F_O (next to 2 Ca and 3 In) in calcium indate (space group Cmcm, orthorhombic) (1 in 16) was studied in AM05 (remark: doubtful: it includes the strain energy of another functional's geometry), where its energy of substitution equals -0.3 eV. Within LDA, Pb_Mg in MgZr2In (space group P4/mmm, tetragonal) (1 in 8) (remark: doubtful: it includes the strain energy of another functional's geometry) is found to have an energy of substitution of -0.3 eV.